Computed values

Q: What does LDA give for a parallel GaSe bilayer along the AbbA BccB → AbbA CaaC sliding path (at +2% biaxial strain, sites lettered from the bottom, anions in capitals) (remark: not checked against measurements; the LDA lacks long-range dispersion)?
A: The interlayer binding energy is 9.35 meV Å⁻².

Task: estimate the rev-vdW-DF2 result for a stack of 7 WS<sub>2</sub> monolayers arranged as AbA BcB CaC AbA BcB CaC AbA (sites lettered from the bottom, anions in capitals) (remark: not checked against measurements; this method probably binds layers somewhat too strongly).
Answer: interlayer binding energy per interface 22.59 meV Å⁻²

Q: What does rev-vdW-DF2 give for a 4-layer stack of BN in Ab Bc Ca Ac stacking (sites lettered from the bottom, anions in capitals) (remark: not checked against measurements; this method probably binds layers somewhat too strongly)?
A: The interlayer binding energy per interface is 21.07 meV Å⁻².

Task: estimate the rev-vdW-DF2 result for 1L-GaSe on polar 1L-Ga<sub>2</sub>Se<sub>3</sub> (α-In<sub>2</sub>Se<sub>3</sub> type) (1×1 on 1×1 cells, the polar layer strained to fit, the polar layer's dipole towards GaSe, which lies on its fourfold side) (remark: not checked against measurements; sensitive to the choice of valence shells).
Answer: interlayer binding energy 15.94 meV Å⁻² and interlayer distance between facing atomic planes 3.180 Å